{"formula": "Li2NPPb", "sg": "P4/mmm", "xc": "PET-OMat-S (machine-learned potential)", "lowest optical phonon at the zone centre (negative if imaginary) [cm⁻¹]": -77.51}
{"formula": "Sc2InAlN4", "sg": "C2/m", "case": "+1.6% uniaxial strain along [100]", "xc": "DFT-PBEsol", "lowest optical phonon at the zone centre (negative if imaginary) [cm⁻¹]": 144.6}
{"formula": "WS2 (tungsten disulphide)", "case": "2D form, +3.2% in-plane uniaxial strain perpendicular to the shortest lattice vector", "xc": "DFT-PBE", "lowest optical phonon at the zone centre (negative if imaginary) [cm⁻¹]": 278.4}
{"formula": "Pb2ZrTiO6", "sg": "P4mm", "case": "+2.4% biaxial strain in the (001) plane, other dimensions held", "xc": "PET-OMat-S (machine-learned potential)", "lowest optical phonon at the zone centre (negative if imaginary) [cm⁻¹]": -102.5}
{"formula": "antifluorite Mg2Sn", "sg": "Fm-3m", "xc": "DFT-r2SCAN", "lowest optical phonon at the zone centre (negative if imaginary) [cm⁻¹]": 193.5}
{"formula": "AlGa3In2P6", "sg": "P3m1", "xc": "DFT-PBEsol", "lowest optical phonon at the zone centre (negative if imaginary) [cm⁻¹]": 40.50}
{"formula": "Ag2BaTe4Zr", "sg": "Cmm2", "xc": "DFT-PBE", "lowest optical phonon at the zone centre (negative if imaginary) [cm⁻¹]": 23.26, "mean electronic relative permittivity": 7.641, "long-wavelength refractive index (mean over directions)": 2.764}
{"formula": "Na3VO4 (trisodium vanadate)", "sg": "I-42m", "case": "ε_biax = +0.8% in the (001) plane", "xc": "DFT-PBE", "lowest optical phonon at the zone centre (negative if imaginary) [cm⁻¹]": 138.0, "mean electronic relative permittivity": 2.641, "long-wavelength refractive index (mean over directions)": 1.625, "birefringence (extraordinary less ordinary index)": -0.005}
{"formula": "CuPdSn2", "sg": "P-3m1", "xc": "SevenNet-0 (machine-learned potential)", "lowest optical phonon at the zone centre (negative if imaginary) [cm⁻¹]": 36.16}
{"formula": "CdSSeZn", "sg": "P3m1", "case": "lattice fixed to that of HgZnSSe", "xc": "DFT-r2SCAN", "lowest optical phonon at the zone centre (negative if imaginary) [cm⁻¹]": 49.95}
{"formula": "MoSi6W2", "sg": "C222", "case": "uniaxial [001] strain of -0.5%", "xc": "MACE-MPA-0 (machine-learned potential)", "lowest optical phonon at the zone centre (negative if imaginary) [cm⁻¹]": 126.9}
{"formula": "CuIr", "sg": "P-6m2", "case": "ε_biax = +1.5% in the (0001) plane", "xc": "DFT-PBE", "lowest optical phonon at the zone centre (negative if imaginary) [cm⁻¹]": 108.3}
{"formula": "Ag2Na2SeTe", "sg": "P4mm", "xc": "PBE+D3", "lowest optical phonon at the zone centre (negative if imaginary) [cm⁻¹]": 53.81}
{"formula": "wurtzite ZnS", "sg": "P63mc", "xc": "PBE+D3(BJ)", "lowest optical phonon at the zone centre (negative if imaginary) [cm⁻¹]": 78.22}
{"formula": "GaAl", "sg": "R-3m", "case": "-1% biaxial strain in the (0001) plane", "xc": "DFT-PBEsol", "remark": "doubtful: the k-mesh, or the interpolation on it, may be too coarse", "lowest optical phonon at the zone centre (negative if imaginary) [cm⁻¹]": 84.23}
{"formula": "Si3Sn", "sg": "Fmm2", "case": "ε_biax = +0.75% in the (010) plane", "xc": "DFT-PBE", "lowest optical phonon at the zone centre (negative if imaginary) [cm⁻¹]": 95.76}
{"formula": "Re", "sg": "P63/mmc", "xc": "DFT-PBE", "lowest optical phonon at the zone centre (negative if imaginary) [cm⁻¹]": 83.61}
{"formula": "Al2As4BIn", "sg": "P3m1", "xc": "PET-MAD-S 1.6 (machine-learned potential)", "lowest optical phonon at the zone centre (negative if imaginary) [cm⁻¹]": 45.11}
{"formula": "C1b MnPtSn", "xc": "DFT-r2SCAN", "lowest optical phonon at the zone centre (negative if imaginary) [cm⁻¹]": 157.1}
{"formula": "CuO (copper(II) oxide)", "sg": "P42/mmc", "xc": "PET-OMAD-S (machine-learned potential)", "lowest optical phonon at the zone centre (negative if imaginary) [cm⁻¹]": 162.4}
{"formula": "Mo2SSe2Te", "sg": "P3m1", "case": "at p = 2 GPa", "xc": "PBE+D3(BJ)", "lowest optical phonon at the zone centre (negative if imaginary) [cm⁻¹]": 37.88}
{"formula": "tetragonal STO", "sg": "I4/mcm", "case": "(001) in-plane biaxial strain of -3%, no out-of-plane cell relaxation", "xc": "MACE-MPA-0+D3(BJ) (machine-learned potential)", "lowest optical phonon at the zone centre (negative if imaginary) [cm⁻¹]": 80.91}
{"formula": "AsCe2GaSb4", "sg": "I4mm", "xc": "PET-OMat-S (machine-learned potential)", "lowest optical phonon at the zone centre (negative if imaginary) [cm⁻¹]": 45.73}
{"formula": "Cu3MgO4", "sg": "P-43m", "xc": "MACE-MPA-0 (machine-learned potential)", "lowest optical phonon at the zone centre (negative if imaginary) [cm⁻¹]": 101.8}
{"formula": "BaBiO2Cl", "sg": "Cmcm", "case": "-2% biaxial strain in the (001) plane", "xc": "PET-OMat-S (machine-learned potential)", "lowest optical phonon at the zone centre (negative if imaginary) [cm⁻¹]": 72.88}
{"formula": "BrPZn2", "sg": "R3m", "xc": "DFT (LDA)", "lowest optical phonon at the zone centre (negative if imaginary) [cm⁻¹]": 40.08}
{"formula": "Cd2O6SiZr", "sg": "Fm-3m", "xc": "MACE-MPA-0 (machine-learned potential)", "lowest optical phonon at the zone centre (negative if imaginary) [cm⁻¹]": -243.1}
{"formula": "PbSe", "case": "sheet", "xc": "rSCAN", "lowest optical phonon at the zone centre (negative if imaginary) [cm⁻¹]": 141.7}
{"formula": "AgIrPt2", "sg": "C2/m", "xc": "SevenNet-l3i5 (machine-learned potential)", "lowest optical phonon at the zone centre (negative if imaginary) [cm⁻¹]": 59.42}
{"formula": "wurtzite InN", "sg": "P63mc", "xc": "DFT-PBE", "lowest optical phonon at the zone centre (negative if imaginary) [cm⁻¹]": 83.61}
{"formula": "fluorite O2Pr", "sg": "Fm-3m", "case": "at p = 8 GPa", "xc": "PET-OMat-S (machine-learned potential)", "lowest optical phonon at the zone centre (negative if imaginary) [cm⁻¹]": 262.6}
{"formula": "Al2BN6Y3", "sg": "P3m1", "xc": "PET-OMAD-S (machine-learned potential)", "lowest optical phonon at the zone centre (negative if imaginary) [cm⁻¹]": -294.3}